DFT results

crystal, case, method, remark, frequency below which phonons contribute 50% of κ_L [THz], phonon mean free path at 50% cumulative thermal conductivity [nm]
3C-silicon carbide, "chromium dopant on a silicon site, +2 charge state, 1 × 10²⁰ defects per cm³, at 300 K within the relaxation time approximation, excluding scattering by free carriers", HSE06 (partly with r2SCAN force constants) + T-matrix and Boltzmann transport, "the same calculation in r2SCAN missed its lab check on dopants that give free carriers; the defect's scattering is probably a little low; may not be converged in the phonon mesh; from a small supercell, whose images affect the defect strongly", 3.4, 990
cubic diamond (carbon), "interstitial zinc atom, +2 charge state, 1 × 10²⁰ defects per cm³, at 300 K within the relaxation time approximation, excluding scattering by free carriers", HSE06 (partly with r2SCAN force constants) + T-matrix and Boltzmann transport, "the same calculation in r2SCAN missed its lab check on dopants that give free carriers; may not be converged in the phonon mesh; from a small supercell, whose images affect the defect strongly", 8.1, 220